Crystal	Case	Method	Remark	Result
OH/H2O-terminated GaN(0001) in a 3:1 ratio over all outermost Ga atoms	reaction O-H* + ZnEt2 → O-ZnEt* + C2H6 (first ligand exchange), A = 1.05 nm² per surface cell	rev-vdW-DF2//r²SCAN+rVV10	r2SCAN+rVV10 missed its lab check on barriers; a higher saddle may lie on the way; other bonds change too; the polar slab has an unscreened field; the saddle covers only a later part of the step; the saddle covers only part of the step	reverse barrier (from the adsorbed products) 0.19 eV
clean Mo(110)	reaction Cu(acac)2 → Cu(acac)* + acac* (dissociative adsorption), A = 1.12 nm² per surface cell	RPBE//r²SCAN+rVV10	r2SCAN+rVV10 missed its lab check on barriers; a higher saddle may lie on the way; a lower path may exist; crowded by its periodic images; the saddle covers only a later part of the step; the saddle covers only part of the step; the saddle may be that of another motion	reverse barrier 0.57 eV